Computed values

dolomite calcium magnesium carbonate, (0001) surface, top layer half a plane of Ca, then CO₃ by DFT (r2SCAN) -> filled surface states above valence top 0.56 eV, tensile surface stress averaged over directions 0.0 N/m
Mn1 Mo1 Nb6 in I4/mmm, (001) surface, top layer 2 Nb, then 2 Nb and MoMn by DFT (r2SCAN) -> work function 3.72 eV
monoclinic HfO2 in P21/c, Lu on Hf's site next to Lu on Hf's site by hybrid DFT (HSE06) (remark: the host may rearrange around Lu_Hf–Lu_Hf(0)) -> binding energy (positive if they attract) (between neutral defects) 1.15 eV
ordered Hf₀.₇₅Ti₀.₂₅O₂ in P1̄, nitrogen atom occupying an oxygen lattice site (NO), site 2i at 0.04 0.03 0.62 by r²SCAN with HSE06 band edges (remark: further charges may be stable) -> transition level above valence band (+3/+1) 1.31 eV, transition level below conduction band (+3/+1) 3.27 eV, transition level above valence band (+1/-1) 1.55 eV, transition level below conduction band (+1/-1) 3.03 eV
AlB2-type ZrB2 in P6/mmm, (0001) surface, ending in Zr over 2 B by DFT (r2SCAN) -> work function 4.60 eV [observed: work function = 4.58 eV (single crystal, (0001) face)]
α-zinc diphosphide, carbon atom occupying a phosphorus lattice site (CP), site 8b at 0.01 0.02 0.37, in the growth that favours it most by r²SCAN with HSE06 band edges -> formation energy with Fermi level in mid gap 1.99 eV
Ce2WC2 in P42/mnm, (101) surface, ending in half a plane of Ce over C by DFT (r2SCAN) -> work function 2.33 eV
ordered CuInSe₀.₅S₁.₅ in C2, magnesium atom occupying an indium lattice site (MgIn) by hybrid DFT (HSE06) -> transition level above valence band (0/-1) 0.05 eV, transition level below conduction band (0/-1) 1.04 eV
C₁₄H₂₈Cu₂O₂₀ in P1̄, (011) surface, top layer H (out of H₃O₂), then half a plane of O, 2 H (out of H₄O), H, H₂O (out of H₄O), half a plane of O, CuO, O, H, H₂O₂ (out of H₃O₂) and H by r²SCAN+rVV10 -> outer atoms move out from slab middle (H) -0.49 Å
As1 F1 Hg2 O4 in C2/c, fluorine monovacancy (VF) by hybrid DFT (HSE06) -> transition level above valence band (+1/0) 2.18 eV, transition level below conduction band (+1/0) 0.03 eV
Pt3 V1 in Pm3̄m, (100) surface, top layer half a plane of Pt, then VPt by DFT (r2SCAN) -> outer atoms move out from slab middle (Pt) -0.34 Å
ZnGa2TeS3 in P1, (001) surface, ending in half a plane of Ga over Te, from the bulk band edges by DFT (r2SCAN) -> electron affinity 3.26 eV
B1 Nb1 Ru1 in Pmma, neutral ruthenium monovacancy (VRu), site 2f at 0.25 0.5 0.8, Ru-rich by DFT (r2SCAN) -> unrelaxed formation energy 2.12 eV, change of net moment 0.0 μB
beta-strontium cyanamide, interstitial strontium (Srᵢ) by r²SCAN with HSE06 band edges (remark: further charges may be stable) -> transition level above valence band (+2/+1) 2.15 eV, transition level below conduction band (+2/+1) 2.23 eV, transition level above valence band (+1/0) 3.44 eV, transition level below conduction band (+1/0) 0.95 eV
Cu1 Ge2 Hf1 in P4/nmm, (001) surface, top layer half a plane of Ge, then Hf by DFT (r2SCAN) -> surface energy 1.52 J/m²
Ca1 Mn1 O6 Si2 in C2/c, (111̄) surface, top layer CaO, then Si, from the bulk band edges by hybrid DFT (HSE06) -> electron affinity 0.72 eV